## KCaAsTe3 in P2_1/c, (100) face
r2SCAN+rVV10 results
molecular adsorption energy of H2 with the functional used: -0.08 eV